DFT results

Co1 Fe3 Pd3 (R3m); EAM (force field); bulk modulus 168 GPa